{"formula": "Mn2AgAl", "sg": "Fm-3m", "xc": "DFT-r2SCAN", "remark": "the magnetic order is undecided", "net magnetic moment [μB per atom]": 2.0}
{"formula": "BaCa4Te5", "sg": "No. 166", "xc": "r2SCAN+rVV10", "density [g/cm³]": 4.55, "energy above competing phases [meV/atom]": 19, "cohesive energy [eV/atom]": 4.29}